{"formula": "C2/c LaNbO4(010) on Fd-3m C(111)", "xc": "r²SCAN+rVV10 with HSE06 band edges", "valence-band offset (LaNbO4 minus C) [eV]": -2.56, "conduction-band offset (LaNbO4 minus C) [eV]": -2.60}
{"formula": "Si(111) with a RbDyS2(11-20) overlayer, fit 2", "xc": "r²SCAN+rVV10 with HSE06 band edges", "remark": "4f levels left out", "valence-band offset (RbDyS2 minus Si) [eV]": -2.08, "conduction-band offset (RbDyS2 minus Si) [eV]": -0.0528}
{"formula": "Na2S(111) with a SrS2(100) overlayer", "xc": "r²SCAN+rVV10 with HSE06 band edges", "valence-band offset (SrS2 minus Na2S) [eV]": 1.10, "conduction-band offset (SrS2 minus Na2S) [eV]": -0.108}
{"formula": "Al4C3(0001) with a ScAl3C3(0001) overlayer", "xc": "r²SCAN+rVV10 with HSE06 band edges", "valence-band offset (ScAl3C3 minus Al4C3) [eV]": 2.05, "conduction-band offset (ScAl3C3 minus Al4C3) [eV]": 0.637}